Computed values

With r2SCAN, we obtain for CmPdCuSi$_2$ in I$\bar{4}$m2, #119 a total magnetization of 0.00 μB per formula unit. Calculations on Cm(OH)$_2$F in P2$_1$/m, #11 with r2SCAN yield a total magnetization of 0.00 μB per formula unit. With r2SCAN+rVV10, we obtain for NaCmPo$_2$ in R$\bar{3}$m, #166 a total magnetization of 0.00 μB per formula unit. With r2SCAN, we obtain for Li2CmMo4PoO16 in P-4 a total magnetization of 0.00 μB per formula unit. Calculations on Gd$_3$Al$_4$CmO$_{12}$ in Pm, #6 with r2SCAN yield a total magnetization of 0.00 μB per formula unit. Calculations on PaCm4O10 in I4/mmm with r2SCAN yield a total magnetization of 25 μB per formula unit, a μ$_{0M}$ of 1.45 T and a P(E$_F$) of 100 %. Calculations on RaCm$_2$Si$_2$S$_8$ in Cc, #9 with r2SCAN+rVV10 yield a total magnetization of 14 μB per formula unit and a μ$_{0M}$ of 0.51 T. Calculations on Bi$_2$CmO$_4$Cl in P4/mmm, #123 with r2SCAN yield a total magnetization of 0.00 μB per formula unit.